We ran LAK with a full core hole on r²SCAN geometries on an O atom (of a hydroxyl; neighbours Zn at 2.07 Å (which has 5 O), Zn at 2.09 Å (5 O), In at 2.26 Å (7 O); H at 0.988 Å; 0.99 Å from the defect) at interstitial H (charge +1; as a hydroxyl; nearest metals Zn at 2.2 Å, Zn at 2.4 Å, Zn at 2.7 Å, In at 2.7 Å and In at 2.9 Å) in amorphous InGaZnO₄ (a-InGaZnO₄) (1 eV line broadening, absolute energy scale set by the measured peak of ZnO) (remark: such values missed their lab check; a learned potential made the glass) and found that its O K-edge absorption onset at a cross section of 0.25 Mb is 533.98 eV, its centre of gravity of the oxygen K-edge X-ray absorption spectrum over 528–548 eV is 539.76 eV, its energy position of peak 1 of 2 in the O K-edge X-ray absorption near-edge structure is 536.0 eV and its O K-edge XAS peak position (peak 2 of 2) is 538.6 eV.
When the mean spectrum of 8 random O atoms in a-InGaZnO (In:Ga:Zn = 1:3:6) (pristine structure from quench run 1, 1 eV line broadening, absolute energy scale set by the measured peak of ZnO) is calculated with r²SCAN with half a core hole (remark: such values missed their lab check; a learned potential made the glass), the O K-edge absorption onset at a cross section of 0.25 Mb is 532.00 eV, the centre of gravity of the oxygen K-edge X-ray absorption spectrum over 528–548 eV is 538.92 eV, the energy position of peak 1 of 2 in the O K-edge X-ray absorption near-edge structure is 535.1 eV and the O K-edge XAS peak position (peak 2 of 2) is 537.5 eV.
When an O atom (neighbours In at 2.14 Å (which has 6 O), In at 2.17 Å (6 O), In at 2.20 Å (6 O)) in amorphous In-Ga-Zn oxide (In:Ga:Zn = 10:1:1) (defect-free, quenched sample 1, 1 eV broadening, energy scale calibrated to ZnO's measured peak) is calculated with LAK with a full core hole on r²SCAN geometries (remark: such values missed their lab check; a learned potential made the glass), the O K-edge absorption onset at a cross section of 0.25 Mb is 531.53 eV, the centre of gravity of the oxygen K-edge X-ray absorption spectrum over 528–548 eV is 537.87 eV, the energy position of peak 1 of 3 in the O K-edge X-ray absorption near-edge structure is 533.2 eV, the O K-edge XAS peak position (peak 2 of 3) is 537.4 eV and the O K-edge absorption peak energy (3rd of 3 peaks) is 546.0 eV.
When an O atom (neighbours In at 2.07 Å (which has 5 O), In at 2.12 Å (6 O), In at 2.14 Å (6 O)) in amorphous In-Ga-Zn oxide (In:Ga:Zn = 4:2:3) (defect-free, quenched sample 3, 1 eV broadening, energy scale calibrated to ZnO's measured peak) is calculated with r²SCAN with a full core hole (remark: such values missed their lab check; a learned potential made the glass), the O K-edge absorption onset at a cross section of 0.25 Mb is 531.22 eV, the centre of gravity of the oxygen K-edge X-ray absorption spectrum over 528–548 eV is 538.23 eV, the energy position of peak 1 of 3 in the O K-edge X-ray absorption near-edge structure is 532.9 eV, the O K-edge XAS peak position (peak 2 of 3) is 538.7 eV and the O K-edge absorption peak energy (3rd of 3 peaks) is 544.0 eV.